pristine Cu(111), reaction HfCl4 → HfCl3* + Cl* at a full inhibitor layer of phenylphosphonic acid (bound by PhPO3H2 → PC6H6O3* + ½ H2; 4.7 per nm²), A = 1.48 nm², P = 10 Pa by transition-state theory on optB88-vdW//r²SCAN+rVV10 (remark: not checked against measurements; from a constrained structure, not a true saddle; the final products' energy is unknown; the inhibitors move aside, over an unknown barrier; the top may be a constrained point on the way into the layer; with estimated vibrations) -> log10 of the net rate per site in s⁻¹, ignoring competing reactions (150 °C) -37.0, log10 of the net rate per site in s⁻¹, ignoring competing reactions (250 °C) -29.8, log10 of the net rate per site in s⁻¹, ignoring competing reactions (350 °C) -24.9